Computed values

Formula, Space group, Theory, Remark, Magnetization M [μ_B/atom]
ScInS3, Pnma, r²SCAN, -, 0.0
InZr4N5, R-3m, r²SCAN, -, 0.0
La2CoVO6, P21/c, r²SCAN, the magnetic order is undecided, 0.2
Bi12CuIn19O48, P-1, HSEsol, -, 0.0